First-principles data

Task: estimate the PET-OMAD-S (machine-learned potential) result for ordered GeS0.2Se0.6Te0.2 [R3m] (remark: without LO-TO splitting).
Answer: highest phonon wavenumber at q = 0 (without LO–TO splitting) 243 cm-1

Q: What does r2SCAN give for SrIrNiB2 [I-4m2] (remark: without LO-TO splitting)?
A: The highest phonon wavenumber at q = 0 (without LO–TO splitting) is 591 cm-1.

Q: What does LDA give for MgVI4 [R-3m] (uniaxial strain ε = +3.6% along [11-20]) (remark: without LO-TO splitting)?
A: The highest phonon wavenumber at q = 0 (without LO–TO splitting) is 298 cm-1.

Task: estimate the r2SCAN result for Ag2ZnPbS4 [I-4] (-1.5% biaxial strain in the (001) plane, other dimensions held) (remark: without LO-TO splitting).
Answer: highest phonon wavenumber at q = 0 (without LO–TO splitting) 310 cm-1

Task: estimate the vdW-DF2 result for Zr2NbTe2 [I4/mmm] (remark: without LO-TO splitting).
Answer: highest phonon wavenumber at q = 0 (without LO–TO splitting) 203 cm-1

Q: What does r2SCAN give for ordered Ga0.5Al0.5BP2 [Pm] (remark: without LO-TO splitting)?
A: The highest phonon wavenumber at q = 0 (without LO–TO splitting) is 720 cm-1.

Task: estimate the PBEsol result for Li3Ag2AuF6 [C2/m] (remark: without LO-TO splitting).
Answer: highest phonon wavenumber at q = 0 (without LO–TO splitting) 515 cm-1

Task: estimate the PET-OMat-S (machine-learned potential) result for Ta3TiW2C3 [P3m1] (remark: without LO-TO splitting).
Answer: highest phonon wavenumber at q = 0 (without LO–TO splitting) 648 cm-1

Q: What does r2SCAN give for ordered Sc0.5Ga0.25Al0.25N [P4/mmm] (at 1.5 gigapascals) (remark: without LO-TO splitting)?
A: The highest phonon wavenumber at q = 0 (without LO–TO splitting) is 758 cm-1.

Q: What does MACE-MPA-0 (machine-learned potential) give for NaSbSe2 [R-3m] (on the lattice of NaGdSe2) (remark: without LO-TO splitting)?
A: The highest phonon wavenumber at q = 0 (without LO–TO splitting) is 192 cm-1.

Q: What does r2SCAN give for Na2TlInI4 [P2/m] (remark: without LO-TO splitting)?
A: The highest phonon wavenumber at q = 0 (without LO–TO splitting) is 133 cm-1.

Q: What does PET-MAD-S 1.6+D3(BJ) (machine-learned potential) give for AuPS2 [Pm] ((100) biaxial strain, ε = -1%) (remark: without LO-TO splitting)?
A: The highest phonon wavenumber at q = 0 (without LO–TO splitting) is 562 cm-1.

Q: What does PET-MAD-S 1.6 (machine-learned potential) give for CsZn4P2As [P4/mmm] (remark: without LO-TO splitting)?
A: The highest phonon wavenumber at q = 0 (without LO–TO splitting) is 312 cm-1.

Q: What does PBEsol give for TiCo2Al2 [I4/mmm] (at 4 gigapascals) (remark: without LO-TO splitting)?
A: The highest phonon wavenumber at q = 0 (without LO–TO splitting) is 347 cm-1.

Q: What does r2SCAN give for CaFe2Al3 [P4/mmm] ([110], [001] shear strain component = +1.12%) (remark: without LO-TO splitting)?
A: The highest phonon wavenumber at q = 0 (without LO–TO splitting) is 364 cm-1.

Q: What does PET-OMAD-S (machine-learned potential) give for SrTl2P2 [P6_3/mmc] (remark: without LO-TO splitting)?
A: The highest phonon wavenumber at q = 0 (without LO–TO splitting) is 251 cm-1.

Q: What does MACE-MPA-0 (machine-learned potential) give for pyrochlore Lu2V2O7 (uniaxial strain ε = +2.4% along [110]) (remark: without LO-TO splitting)?
A: The highest phonon wavenumber at q = 0 (without LO–TO splitting) is 654 cm-1.

Q: What does r2SCAN give for ordered Ga0.2Al0.8N [I4/m] (at 16 gigapascals) (remark: without LO-TO splitting)?
A: The highest phonon wavenumber at q = 0 (without LO–TO splitting) is 770 cm-1.

Q: What does MACE-MPA-0 (machine-learned potential) give for CoS [F-43m] (remark: without LO-TO splitting)?
A: The highest phonon wavenumber at q = 0 (without LO–TO splitting) is 335 cm-1.

Q: What does PBEsol give for CuSc2O [R3m] ((0001) biaxial strain, ε = +3%) (remark: without LO-TO splitting)?
A: The highest phonon wavenumber at q = 0 (without LO–TO splitting) is 342 cm-1.

Task: estimate the PBEsol result for CuAu2Zn [P4/mmm] (remark: without LO-TO splitting).
Answer: highest phonon wavenumber at q = 0 (without LO–TO splitting) 185 cm-1

Q: What does PBEsol give for PbTiO3 [P21/m] (+1.5% biaxial strain in the (100) plane) (remark: without LO-TO splitting)?
A: The highest phonon wavenumber at q = 0 (without LO–TO splitting) is 795 cm-1.
Experimentally, unstrained PbTiO3 (tetragonal, P4mm) has a highest zone-centre phonon of 794 cm⁻¹ (single crystal, A1(LO3) mode, Raman).

Task: estimate the LDA result for Cd3SnSe2Te2 [Fmm2] (remark: without LO-TO splitting).
Answer: highest phonon wavenumber at q = 0 (without LO–TO splitting) 150 cm-1

Q: What does PBEsol give for YRu [P6_3/mmc] (remark: without LO-TO splitting)?
A: The highest phonon wavenumber at q = 0 (without LO–TO splitting) is 318 cm-1.

Task: estimate the PBEsol result for ScIn2AlN4 [R-3m] (at 2 GPa) (remark: without LO-TO splitting).
Answer: highest phonon wavenumber at q = 0 (without LO–TO splitting) 641 cm-1

Task: estimate the HSE06 result for PtPdCuSn [I-4m2] (remark: without LO-TO splitting).
Answer: highest phonon wavenumber at q = 0 (without LO–TO splitting) 185 cm-1

Q: What does PBEsol give for HgMg3Te4 [Amm2] (-1% uniaxial strain along [001]) (remark: without LO-TO splitting)?
A: The highest phonon wavenumber at q = 0 (without LO–TO splitting) is 275 cm-1.

Task: estimate the PBEsol result for BaAgGa3 [I4mm] (remark: without LO-TO splitting).
Answer: highest phonon wavenumber at q = 0 (without LO–TO splitting) 173 cm-1

Q: What does PET-MAD-S 1.6 (machine-learned potential) give for ScCu4Al [F-43m] (remark: without LO-TO splitting)?
A: The highest phonon wavenumber at q = 0 (without LO–TO splitting) is 343 cm-1.

Q: What does HSE06 give for Ba2TlSbO6 [I4/m] (remark: without LO-TO splitting)?
A: The highest phonon wavenumber at q = 0 (without LO–TO splitting) is 727 cm-1.

Task: estimate the PBEsol result for CdB2PbO6 [R-3] (under biaxial strain of +2.4% in the (10-10) plane, other dimensions fixed) (remark: without LO-TO splitting).
Answer: highest phonon wavenumber at q = 0 (without LO–TO splitting) 1181 cm-1

Task: estimate the r2SCAN+D4 result for PNO [I212121] (remark: without LO-TO splitting).
Answer: highest phonon wavenumber at q = 0 (without LO–TO splitting) 1278 cm-1